Task: estimate the LDA (VWN) result for Co2RhNi3Sc6 (space group Immm).
Answer: N(E) within ~0.4 eV of E<sub>F</sub> 0.666 states/eV per atom

Q: What does r2SCAN-L give for MgCd<sub>2</sub>HgSe<sub>4</sub> (space group P3m1)?
A: The theoretical lowest direct band-gap energy E<sub>dir</sub> is 0.556 eV.

Q: What does PBEsol+DMFT give for TiSeTe (space group P3m1)?
A: The maximum dynamically screened moment of a d shell in the paramagnetic state is 0.097 μ_B, the maximum equal-time d-shell moment is 1.515 μ_B and the quasiparticle mass enhancement is 1.153.

Task: estimate the PBEsol result for Ti<sub>2</sub>MoSi (space group Ama2).
Answer: bulk modulus B 178 GPa

Q: What does rMS-RPBEl give for MgCuP (space group P4/nmm)?
A: The volume is 15 Å^3/atom.

Task: estimate the r2SCAN+D3(BJ) result for LiSO3F (space group C2/m) (remark: without LO-TO splitting).
Answer: highest-frequency Γ mode without LO–TO splitting 1342 1/cm

Task: estimate the rev-vdW-DF2+U result for CuSiO<sub>3</sub> (space group Pmma) (remark: not the ground state).
Answer: largest atomic spin magnetic moment 0.724 μ_B

Task: estimate the HSE06 result for TiIr (space group Cmmm) ((001) plane strained biaxially by -1.5%) (remark: without LO-TO splitting).
Answer: highest-frequency Γ mode without LO–TO splitting 341 1/cm

Task: estimate the HSEsol result for FePt<sub>2</sub>Ni (space group P4/mmm).
Answer: net spin moment 1.4 μ_B/atom

Task: estimate the r2SCAN result for ZnGeO<sub>3</sub> (space group R32).
Answer: ΔE<sub>f</sub> -1.7 eV/atom

Q: What does HSE06 give for L11 PtCu (at a pressure of 3 GPa)?
A: The theoretical bandgap energy is 0.0 eV.

Q: What does PBEsol give for BaCaAg<sub>2</sub>As<sub>2</sub> (space group P-3m1) ((11-20) biaxial strain, ε<sub>∥</sub> = +2%, ε<sub>⊥</sub> = 0)?
A: The theoretical bandgap energy is 0.0 eV.

Q: What does HSE06 give for CaGe (space group Cmcm) ((001) plane strained biaxially by -3%)?
A: The theoretical bandgap energy is 0.0 eV.

Q: What does r2SCAN give for K<sub>2</sub>OsO<sub>2</sub>Br<sub>2</sub>Cl<sub>2</sub> (space group Fmmm)?
A: The ΔE<sub>f</sub> is -1.4 eV/atom.

Q: What does GAM give for In<sub>4</sub>NAs<sub>3</sub> (space group Pmm2)?
A: The volume is 27 Å^3/atom.

Q: What does PET-OMat-S (machine-learned potential) give for Sr4Sn2Si3Ge (space group Cm)?
A: The ΔE<sub>f</sub> is -0.5 eV/atom.

Q: What does HSE06 give for gurimite (Ba<sub>3</sub>V<sub>2</sub>O<sub>8</sub>) ((0001) plane strained biaxially by -0.5%)?
A: The theoretical lowest direct band-gap energy E<sub>dir</sub> is 5.662 eV, the strain energy per atom is 0.307 meV atom⁻¹ and the average in-plane stress (σ<sub>xx</sub> + σ<sub>yy</sub>)/2 (tensile > 0) is -0.620 GPa.
In the lab, unstrained Ba3V2O8 (rhombohedral, R-3m) shows an optical gap of 4.0 eV (fundamental absorption boundary, optical absorption).

Task: estimate the HSE06 result for In4P3As (space group R-3m).
Answer: theoretical bandgap energy 0.0 eV

Q: What does PBEsol give for Ti<sub>2</sub>Co<sub>3</sub>Al (space group P4/mmm) (remark: without LO-TO splitting)?
A: The highest-frequency Γ mode without LO–TO splitting is 366 1/cm.

Q: What does MACE-MPA-0+D3(BJ) (machine-learned potential) give for AlSeH (space group P1) (lattice fixed to that of GaSeH) (remark: doubtful; without LO-TO splitting)?
A: The highest-frequency Γ mode without LO–TO splitting is 4103 1/cm.

Q: What does r2SCAN give for Mg<sub>4</sub>InGaAs<sub>2</sub>N<sub>8</sub> (space group Pm) (remark: without LO-TO splitting)?
A: The highest-frequency Γ mode without LO–TO splitting is 791 1/cm.

Q: What does r2SCAN give for PdNi<sub>2</sub>Tl (space group P4/mmm)?
A: The ΔE<sub>f</sub> is 0.1 eV/atom.

Task: estimate the rVV10 result for HfMo<sub>2</sub>O<sub>8</sub> (space group P-3m1) (remark: doubtful: it relaxed to a cell whose proportions differ from the given one's by over 8%).
Answer: ΔE<sub>f</sub> -2.5 eV/atom

Q: What does HSE06 give for SrCaPt<sub>3</sub>Zn (space group R3m) (-1.5% uniaxial strain parallel to [1-100])?
A: The theoretical bandgap energy is 0.0 eV.